First-principles data

[DFT (LDA)] SnV4Ge5 in Imm2, on the lattice of SnSi4Ge5: average DOS within approximately ±0.2 eV of the Fermi level = 0.919 states/eV per atom, maximum spin magnetic moment on a single atom = 0.000 μ_B
[DFT (LDA)] TiNbCr2C2 in P4mm: average DOS within approximately ±0.2 eV of the Fermi level = 0.429 states/eV per atom
[DFT-r2SCAN] WCO in C2/m: average DOS within approximately ±0.2 eV of the Fermi level = 0.347 states/eV per atom
[DFT-r2SCAN] WPt in Pmma: average DOS within approximately ±0.2 eV of the Fermi level = 0.574 states/eV per atom, mean magnitude of the group velocity on the Fermi surface = 4.413 10⁵ m/s
[DFT-PBEsol] Ti2Ga2SnGe in P4mm, +1% uniaxial strain along [110]: average DOS within approximately ±0.2 eV of the Fermi level = 0.668 states/eV per atom, strain energy Es = 0.910 meV/atom, uniaxial stress σ (positive in tension) = 1.482 GPa
[DFT-PBEsol] NbW2S6, atomically thin sheet, -1% biaxial strain in its plane: average DOS within approximately ±0.2 eV of the Fermi level = 0.401 states/eV per atom, strain energy Es = 3.421 meV/atom, mean normal membrane stress (tension positive) = -1.706 N/m
[PBE+D2] NiPd2In in F-43m: average DOS within approximately ±0.2 eV of the Fermi level = 0.547 states/eV per atom, mean magnitude of the group velocity on the Fermi surface = 4.912 10⁵ m/s
[LAK] gamma′-Pt3Al: average DOS within approximately ±0.2 eV of the Fermi level = 0.681 states/eV per atom, mean magnitude of the group velocity on the Fermi surface = 3.884 10⁵ m/s
[DFT-PBEsol] AlZrN2 in P-3m1, on the lattice of AlMoN2: average DOS within approximately ±0.2 eV of the Fermi level = 0.205 states/eV per atom, mean magnitude of the group velocity on the Fermi surface = 7.876 10⁵ m/s
[DFT-PBE] HfVNb2N4 in P2/m, +0.8% biaxial strain in the (100) plane: average DOS within approximately ±0.2 eV of the Fermi level = 0.546 states/eV per atom, strain energy Es = 1.730 meV/atom, avg. in-plane stress (+ = tension) = 3.365 GPa
[DFT-PBE] Ag2CuAl2 in Immm, +0.5% biaxial strain in the (001) plane: average DOS within approximately ±0.2 eV of the Fermi level = 0.296 states/eV per atom, strain energy Es = 0.397 meV/atom, avg. in-plane stress (+ = tension) = 0.839 GPa
[DFT-r2SCAN] Sb2RuFeO6 in R3: average DOS within approximately ±0.2 eV of the Fermi level = 0.458 states/eV per atom, spin polarization ratio near the Fermi energy = 67.63 %, maximum spin magnetic moment on a single atom = 3.928 μ_B
[DFT-PBE] TiWO5 in Amm2, -3% biaxial strain in the (100) plane: average DOS within approximately ±0.2 eV of the Fermi level = 0.096 states/eV per atom, avg. in-plane stress (+ = tension) = -16.81 GPa
[PBE+D4] AuCu3-type LuGa3: average DOS within approximately ±0.2 eV of the Fermi level = 0.377 states/eV per atom, mean magnitude of the group velocity on the Fermi surface = 8.121 10⁵ m/s
[DFT-PBEsol] HfTiNbN3 in P3m1: average DOS within approximately ±0.2 eV of the Fermi level = 0.400 states/eV per atom
[DFT-PBE] hcp Au: average DOS within approximately ±0.2 eV of the Fermi level = 0.304 states/eV per atom, mean magnitude of the group velocity on the Fermi surface = 12.97 10⁵ m/s